First-principles data

| Compound | Space group | System | Functional | Remark | Result |
|---|---|---|---|---|---|
| CaCu5-type LaNi5 | P6/mmm | Zn substituting for Ni (6-fold site), 3.33% Zn | DFT (PBEsol) | doubtful: the average over energy may be far from the value at the Fermi level itself, and can even change the other way | average DOS within approximately ±0.4 eV of the Fermi level 1.146 states/eV per atom |
| YNiSi | I41md | Cu substituting for Ni, 1 in 10 | DFT-LDA | - | average DOS within approximately ±0.4 eV of the Fermi level 0.711 states/eV per atom |
| TiWSi | Pnma | - | r2SCAN+SOC | - | average DOS within approximately ±0.4 eV of the Fermi level 0.431 states/eV per atom |
| Sr2PdGa10 | I4/mmm | - | SG4 | doubtful | average DOS within approximately ±0.4 eV of the Fermi level 0.278 states/eV per atom |
| VNi₂Si₃ | P-4m2 | - | OFR2 | - | average DOS within approximately ±0.4 eV of the Fermi level 0.624 states/eV per atom |
| Mn₂Au₃Al | P4mm | Pt_Au center (next to 4 Al, 1 Au and 5 Mn), site fraction 1/12 | HSE06 hybrid DFT | - | average DOS within approximately ±0.4 eV of the Fermi level 0.214 states/eV per atom; spin polarisation near the Fermi level 6.83 %; total spin moment per cell 36.11 Bohr magnetons; maximum site-projected spin moment 4.440 Bohr magnetons |
| Ir2RhNiAl4 | P4mm | neutral Al vacancy (next to 6 Al, 4 Ir and 4 Ni), 32-atom cell | r2SCAN meta-GGA | - | average DOS within approximately ±0.4 eV of the Fermi level 0.256 states/eV per atom |
| La2Au3Zn4Ga | P-4m2 | - | r2SCAN+SOC | - | average DOS within approximately ±0.4 eV of the Fermi level 0.576 states/eV per atom |